Calculated properties

formula & symmetry & system & theory & remark & formation energy [eV] \\
\hline
gallium monosulfide & - & neutral antisite Ga on the S sublattice in a sheet, 36-atom supercell, S-rich conditions & r2SCAN+rVV10 & doubtful: it includes the strain energy of another functional's geometry & 5.4 \\
aluminium antimonide & P1 & neutral Sb vacancy (site 5 of 5), 30-atom supercell, Sb-rich conditions & GGA-PBEsol & - & 1.4 \\
monoclinic lanthanum orthotantalate & - & neutral interstitial Cu atom, relative to the pure elements, supercell of 24 atoms & GGA-PBEsol & doubtful: it includes the strain energy of another functional's geometry & 3.1 \\
calcium iridate & Cmcm & neutral Ir vacancy, relative to the pure elements, supercell of 30 atoms & SevenNet-0 (machine-learned potential) & - & 1.7 \\
ordered Mg0.5Zn0.5O & P3m1 & neutral O vacancy (site 2 of 6), relative to the pure elements, supercell of 36 atoms & GGA-PBEsol & - & 6.2 \\
Ge2STe & Pm & neutral Ge-on-S antisite, 32-atom cell, from the pure elements & DFT-LDA & doubtful & 1.5 \\
ordered Hf0.75Ti0.25Se2 & - & neutral antisite Ti on the Hf sublattice in a sheet, relative to the pure elements, supercell of 36 atoms & GGA-PBE & - & 0.8 \\
europium iron arsenide & I4/mmm & neutral As vacancy, relative to the pure elements, supercell of 25 atoms & GGA-PBEsol & doubtful & 3.6 \\